Simulation summary

[r2SCAN] hexagonal osmium (#194), freestanding 0.87-nm-diameter nanowire oriented along the [10-10] direction, periodic cell containing 20 atoms (remark: not checked against measurements; magnetic here, unlike the bulk, perhaps spuriously): energy per atom relative to the bulk crystal at 0 K = 1.651 eV per atom, effective surface energy γ_eff at 0 K (excess energy per nominal area) = 4.09 J/m^2
[ωB97X-D3(BJ)] gas-phase silylation reaction SiHCl3 + Si2H6 → SiH3SiHCl2 + SiH3Cl: Si-Si distance (new bond in the first product) = 2.32 Å, Si-Si Mayer bond order (new bond in the first product) = 0.93, Hirshfeld charge q(Si) at the first product's reaction site = 0.26 e, r(Si–Cl) for the bond formed in the second product = 2.05 Å, second-product Mayer bond order for the newly created Si–Cl bond = 1.13, net charge on Si in the second product from Hirshfeld population analysis = 0.34 e
[LAK on r²SCAN geometries] amorphous Ga2O3, O atom (bonded to 3 Ga at 1.87 to 1.92 Å), defect-free, quenched sample 2 (remark: such values missed their lab check; a learned potential made the glass): C_Q(¹⁷O) = 5.53 MHz
[optB88-vdW//rev-vdW-DF2] MoF5 adsorbed on the silicon-terminated (112) face of tetragonal MoSi2 already covered with 9.7 fluorine atoms per square nanometer, slab area 1.24 × 10⁻¹⁴ cm² per cell (remark: the same calculation in rev-vdW-DF2 missed its lab check on clean surfaces; the surface itself rearranges; the layer rearranges into a higher form than its reference, and a lower one may exist; an adsorbed state may be short-lived; it may split as it lands; may include a further rebuilding of the surface): adsorption energy ΔE_ads (exothermic negative) = -0.89 eV, shift in adsorption energy vs. the clean surface (positive if weaker) = 1.99 eV
[harmonic transition-state theory on RPBE//rev-vdW-DF2] AlHI(ads) → AlH(ads) + I(ads) on IrAl(110) with mixed Al/Ir termination (remark: a bond is so stretched that an adsorbate may be little more than its pieces; the barrier may be far too high, as the path may not begin at the reactant's lowest pose; DFT didn't follow the whole path; the saddle is mainly another motion than the bond's breaking): 200 °C forward rate constant, log10(k/s⁻¹) = 1.6, 300 °C forward rate constant, log10(k/s⁻¹) = 3.5, 400 °C forward rate constant, log10(k/s⁻¹) = 4.8
[DLPNO-CCSD(T)/CBS//B3LYP-D4 plus ωB97M-V/SMD solvation] conversion of CH3C(O)OOH and SiH(GeH3)(SiH3)2 to CH3COOH and SiH(GeH3)(SiH3)(OSiH3) in an aqueous medium, non-ionized species at 1 mol·L⁻¹ in pure water, solvent not modeled explicitly (remark: checked against only a few measurements): free-energy change ΔG from reactants to products at 25 °C = -488.4 kJ mol⁻¹
[r²SCAN+rVV10] AlMe3 adsorbed on fluorinated bixbyite Y2O3(111), with 3.1 bridging F per nm², molecular adsorption, coverage 0.52 nm⁻²: E_def(surface) = 0.32 eV, molecular deformation energy on adsorption = 0.60 eV, interaction energy of the deformed adsorbate and surface = -3.48 eV, nonlocal dispersion component of E_ads = -0.40 eV
[ωB97M-V//ωB97X-D3(BJ)] the gas-phase dissociation WO2(OH)(OtBu)⁻ → WO2(OH) + OtBu⁻ (remark: not checked against measurements): energy change on dissociation at 0 K = 4.06 eV
[RPBE on rescaled r²SCAN geometries] cubic cobalt disilicide (#225), freestanding 1.84-nm-thick (111)-oriented thin film, 18-atomic-layer slab, both surfaces Si-terminated, unrelaxed spacing of 0.77 Å to the subsurface Co layer, ordered N adlayer (8.2 atoms/nm²) on the top surface, T = 300 K, transport along [10-1] (remark: not checked against measurements): width-normalized ballistic conductance at ΔE_F = -0.2 eV = 16.7 G₀/nm, width-normalized ballistic conductance at ΔE_F = -0.1 eV = 15.3 G₀/nm, width-normalized ballistic conductance at ΔE_F = +0.1 eV = 14.4 G₀/nm, width-normalized ballistic conductance at ΔE_F = +0.2 eV = 13.4 G₀/nm
[HSE06] HfZrO4 (P-1), Au on Zr's site, an ordered alloy: d_min(Au–O), q = -3 = 2.03 Å, Au off-site displacement, q = -3 = 1.01 Å
[ωB97X-D3(BJ)] the product complex of the gas-phase reaction Al(CH3CH(CH3)O)(CH3)2 + SiH3OH → Al(OSiH3)(CH3)2 + CH3CH(CH3)OH, singlet; second reactant: a molecular model of a lone silanol, in its smallest model; surface modeled: silica: S_rel (298 K, 1 bar, separated reactants as zero) = -169.2 J/(mol K), Σq_Hirshfeld (atoms of reactant 1) = 0.15 e
[DD-PBE0] an O vacancy in amorphous In-Ga-Zn oxide (In:Ga:Zn = 2:1:3), 162-atom sample no. 7 (remark: a learned potential made the glass; not checked against measurements): +2/0 transition level depth below the conduction band edge, from the global-minimum site of each charge state = 0.12 eV
[PBEsol] polar o-HfO2 co-doped with cation-site Nb (12.5%) and anion-site N (6.25%), zero stress, single Hf28Nb4O60N4 SQS, single domain, axis 1 ∥ long axis, axis 3 ∥ P (fluorite reference) (remark: not checked against measurements): stiffness matrix element C11 = 391 GPa, stiffness matrix element C22 = 403 GPa, stiffness matrix element C33 = 399 GPa, stiffness matrix element C23 = 136 GPa, stiffness matrix element C13 = 118 GPa, stiffness matrix element C12 = 150 GPa
[r²SCAN with a full core hole] a-InGaZnO (In:Ga:Zn = 1:3:6), O atom (neighbours Zn at 1.90 Å (which has 4 O), Zn at 1.92 Å (4 O), Zn at 2.14 Å (4 O), In at 2.15 Å (5 O)), non-defective cell, melt-quench realization 4, spectrum broadened by 1 eV, photon energies calibrated using the experimental ZnO peak (remark: such values missed their lab check; a learned potential made the glass): oxygen K-edge XAS onset (0.25 Mb cross-section threshold) = 532.25 eV, O K-edge XAS centroid (528–548 eV) = 538.46 eV, energy position of peak 1 of 3 in the O K-edge X-ray absorption near-edge structure = 533.8 eV, E_peak (O K-edge XAS, 2nd of 3 peaks) = 536.7 eV, energy of the 3rd of 3 peaks in the O K-edge XAS spectrum = 545.8 eV
[r2SCAN] amorphous InGaZnO4, 24 Ga atoms, defect-free, quenched sample 2 (remark: such values missed their lab check; a learned potential made the glass): mean absolute ⁷¹Ga NQCC (C_Q) over all Ga nuclei = 17.9 MHz, ⟨abs(C_Q)⟩ of ⁷¹Ga over the 17 sites with 4 Ga–O bonds each = 18.1 MHz, ⟨abs(C_Q)⟩ of ⁷¹Ga over the 7 sites with 5 Ga–O bonds each = 17.4 MHz
[transition-state theory with Eckart tunneling on PW6B95-D3(BJ)//ωB97X-D3(BJ)] the gas-phase oxidative addition Ir(acac)(cod) + Si2H6 → Ir(SiH3)2(acac)(cod), acac: acetylacetonate, cod: 1,5-cyclooctadiene (remark: the same calculation in ωB97M-V missed its lab check on rates; may be far slower at low pressure): log10 of the high-pressure-limit rate constant (cm³ molecule⁻¹ s⁻¹) at 100 °C = -20.3, log10 of the high-pressure-limit rate constant (cm³ molecule⁻¹ s⁻¹) at 200 °C = -19.2, log10 of the high-pressure-limit rate constant (cm³ molecule⁻¹ s⁻¹) at 300 °C = -18.5, log10 of the high-pressure-limit rate constant (cm³ molecule⁻¹ s⁻¹) at 400 °C = -18.0
[CCSD(T)//ωB97X-D3(BJ)] gas-phase reaction HN(CH3)2 + cyclo[OSiH2OSiH2] → CH3N(CH3)SiH2OSiH2OH, second reactant: a molecular model of a siloxane ring of two Si; surface modeled: silica (remark: not checked against measurements): activation enthalpy at 298 K relative to the separated reactants on the singlet surface = 3.7 kJ mol⁻¹
[PBE0-D3(BJ)] gas-phase reaction Cu(OEt) → CuH + MeCHO: absolute wavenumber of the transition state's imaginary normal mode = 844 1/cm, d(C-H) of the breaking bond in the transition state = 1.530 Å, d(Cu-O) of the breaking bond in the transition state = 1.951 Å, d_TS(Cu-H), forming bond = 1.594 Å
[r²SCAN+rVV10] hydroxylated m-HfO2(-111) surface (OH coverage: 2.3 nm⁻² terminal, 2.3 nm⁻² bridging), band of the bend of OH bonded to two Hf (mixed with the Hf-O stretch of OH bonded to two Hf; the 4th highest in wavenumber of 5 such; one mode per cell) at the reacting site before the step O-H* + O-HfCl3* → (O)2HfCl2* + HCl (earlier: HfCl4 binds at O-H and loses Cl as HCl), computational cell 1.3 nm² in area (remark: such values missed their lab check in r2SCAN+rVV10; less sure, as it couples to atoms that were held): harmonic vibrational frequency = 605 1/cm
[ωB97M-V/SMD//B3LYP-D4] reaction in which HF2⁻ cleaves the Ta–N bond of TaO(OH)2-NHTaO(OH)2, a model fragment of an oxidised tantalum nitride surface, in an aqueous medium, explicit solvation by 3 further H2O, 1 mol dm⁻³ etchant, mechanism in which the metal first coordinates the new ligand (remark: this method missed its lab check; the metal has fewer neighbors than in many solids, so may react far more easily than its film; the metal may hold too few waters; ωB97M-V's barriers on metals are below measured ones; forms with a further bridge, which can be much lower, were left out): Gibbs free energy of activation ΔG‡ at 25 °C for the greatest climb from the reactants or any previously reached minimum = 53.3 kJ mol⁻¹, log10(k_Eyring/s⁻¹) per bond at 25 °C with 1 mol/L etchant = 3.4
[HSE06] c-boron nitride, arsenic dopant on a nitrogen site, neutral charge state: arsenic–boron distance for the 4 closest boron neighbors = 1.81 Å, As–B stretching force constant for the 4 nearest B neighbors = 27.6 eV/Å²
[HSE06] 4H-silicon carbide (#186), boron dopant on a carbon site, quasi-cubic C site, spin moment 2 μB in charge state +1 and 1 μB in charge state 0: (+/0) thermodynamic transition level above the valence band edge = 0.10 eV, (+/0) thermodynamic transition level below the conduction band edge = 3.04 eV
[rev-vdW-DF2 on r²SCAN+rVV10 geometries] p-OSG (SiCOH) with 2 CH3 per 3 Si (cell composition Si27C18O45H54), reaction Si-O + H2 → Si-H + H-O of one molecule with one Si-O bond, one bond chosen as representative, 1.63 Å long, coordination 3 O + 1 C at the attacked Si and 2 Si at the leaving O, angle at that O 133° (remark: not checked against measurements; the glass is a bond-switching model): pre-reaction complex (PRC) formation energy from the free gas molecule and the empty glass host = -0.09 eV
[ωB97M-V/SMD//B3LYP-D4] breaking of the In-O bond in a cluster model of In2O3, In(OH)2(H2O)-OIn(OH)2(H2O), on reaction with H2PO4⁻ in the aqueous phase, +3 explicit H₂O, c(etchant) = 1 mol/L, metal first coordinates the entering group, alternative to the most favorable path found (remark: this method missed its lab check; rough, as a constrained structure stands in for a saddle; the metal has fewer neighbors than in many solids, so may react far more easily than its film; the metal may hold too few waters; ωB97M-V's barriers on metals are below measured ones; forms with a further bridge, which can be much lower, were left out): Gibbs free energy of activation ΔG‡ at 25 °C for the greatest climb from the reactants or any previously reached minimum = 46.8 kJ mol⁻¹
[ωB97M-V//ωB97X-D3(BJ)] the gas-phase dissociation SiF3(OAc) → SiF2(OAc) + F (remark: not checked against measurements): D_0 = 7.01 eV
[PBEsol ΔSCF on r²SCAN+rVV10 geometries] Mo(110) (clean surface), C atom (bonded to H, 2 C and Ru; one of 2 alike) of intact adsorbed RuCp2, coverage = 0.89/nm2 (remark: its lab check passed, but had no case like this; partly dissociated, with a bond stretched by over 18%): C 1s core-level binding energy (CLBE, Fermi-level reference, aligned to one measured peak) = 284.29 eV
[transition-state theory on ωB97M-V//r²SCAN+rVV10] amorphous Si3N4 with 4.3 NH2 and 4.3 NH per nm², reaction [C6H4N3]* + Ru(tmm)(CO)3 → [C6H4N3]Ru(tmm)(CO)2* + CO (Ru(tmm)(CO)3 = tricarbonyl(trimethylenemethane)ruthenium) at a full inhibitor layer of benzotriazole (bound by benzotriazole + NH2* → C6H4N3* + NH3; 3.4 per nm²), 1.16 nm² cell, gas at 10 Pa (remark: not checked against measurements; from a constrained structure, not a true saddle; its edge-sharing tetrahedra may be unusually reactive; one patch of a glass that a learned potential made; the slab has a lower form; with estimated vibrations): log10 of the rate constant from the adsorbed state in s⁻¹ at 250 °C = -23.3
[r²SCAN+rVV10] polar orthorhombic (Pca21) Hf0.5Zr0.5O2 with Si on 6.25% of the cation sites, (111) film at 0% biaxial strain, one quasi-random Hf15Zr15Si2O64 cell, uniform polarization reversal with oxygen crossing the cation planes, through Pbcm: average anion displacement relative to the cations = 0.831 Å, effective anion charge averaged over the switching path = -2.03 e
[LC-ωPBE-D3(BJ)/SMD//B3LYP-D4] OH⁻-induced rupture of the P–O linkage of PH(O)(OCH2CH3)-OCH2CH3 in aqueous medium, 3 additional explicit H₂O, etchant at 1 mol L⁻¹, associative reaction path (remark: this method missed its lab check; the change with temperature is unreliable): log10(k_Eyring/s⁻¹) per bond at 80 °C with 1 mol/L etchant = 0.4
[r²SCAN with spin–orbit coupling] SrPt2As2 (P4/nmm), r2SCAN structure: a-axis ρ₀λ figure of merit in the constant-mean-free-path approximation = 13.3 ×10⁻¹⁶ Ω m², resistivity–mean free path product for transport along c, constant-λ approximation = 51.5 ×10⁻¹⁶ Ω m², product of bulk resistivity and electron mean free path ρ_0λ (constant λ, conductivity averaged over directions) = 17.6 ×10⁻¹⁶ Ω m²
[PBEsol + Boltzmann transport with electron-phonon scattering] cubic LiRhIn2 (#225) (remark: the same calculation in r2SCAN missed its lab check on Hall coefficients for a constant mean free path): ordinary R_H at 295 K (low-field limit, negative if electron-like) = 1.07 ×10⁻¹⁰ m³/C, μ_Hall (T = 295 K, e-ph scattering only) = 13 cm² V⁻¹ s⁻¹
[HSE06] monoclinic Ca2Os3B5 (#5), structure optimized with r2SCAN, axes chosen so that a > c > b: product of bulk resistivity and electron mean free path ρ_0λ (constant λ, conductivity averaged over directions) = 26.2 ×10⁻¹⁶ Ω m²